Calculated properties

formula; space group; method; enthalpy of formation [eV atom⁻¹]
K2NbH6; P-62m; r²SCAN; -0.23
YRuPtGe2; I-4m2; r²SCAN; -0.82
C3H7NO7Zn; P212121; r2SCAN+rVV10; -0.88
Y2FePt3Si4; P-4m2; r²SCAN; -1.03
Hf3Mn3Ge2Si; P-62m; r²SCAN; -0.68
Na2CoGeO4; Pmn21; r2SCAN+U; -1.81
RbK2CaI5; Immm; r2SCAN+rVV10; -1.69
Y2CuAg3; P4mm; r²SCAN; -0.25
FrAl2F7; P2/m; r²SCAN; -3.68
Na4Al3Cr(P2O7)4; P1; r2SCAN+U; -2.71
ZnNi2O3(O2); Pmmn; r2SCAN+U+rVV10; -0.73
tulameenite (FePt2Cu); -; r²SCAN; -0.29